First-principles data

amorphous In-Ga-Zn oxide (In:Ga:Zn = 2:1:1), O atom (bonded to 3 In; 2.86 Å from the defect) at interstitial H (charge +1; as a hydroxyl; nearest metals Ga at 2.4 Å, In at 2.7 Å, In at 2.8 Å, Ga at 2.9 Å and Zn at 3.0 Å)
functional: r2SCAN
remark: such values missed their lab check; a learned potential made the glass
NQCC C_Q for ¹⁷O: 4.82 MHz
η<sub>Q</sub>: 0.10

fluorinated C-type (bixbyite) In<sub>2</sub>O<sub>3</sub>(111) with 3.4 μ-F per nm², etch step HCl(g) → Cl (on 3 In) + H (on 1 O) (HCl splitting its H-Cl bond, starting over In and O), 1.78 nm² cell
functional: r2SCAN+rVV10
remark: charges from the smooth valence density
summed Bader partial charge of the atoms supplied by the gas (after reaction, before product desorption): 0.01 e